r²SCAN gives Y3MgCo2 (space group #123) a magnitude of e²qQ/h at the Co site of 5.55 MHz and a highest-frequency Co NQR line of 1.19 MHz.